DFT results

Crystal	Case	Theory	Remark	Activation energy for diffusion, from the most stable site to the top of the easiest path through the glass (median of 5 cells) [eV]
amorphous TiSi2O6	one Kr atom	rev-vdW-DF2 on r²SCAN+rVV10 geometries	not checked against measurements; a learned potential made the glass; in some cells counted from a lower form of the glass	2.21